Simulation summary

r2SCAN+rVV10 gives a surface O atom (bonded to 4 Al; 2.4 Å below the surface's top heavy atom; one of 10 alike) of fluorinated α-Al2O3(1-102), with 8.2 terminal F and 8.2 bridging F per nm² (remark: the surface is metastable, as it has a lower form) a length of the shortest oxygen–aluminum bond of 1.86 Å and a maximum O–Al bond length of 2.00 Å.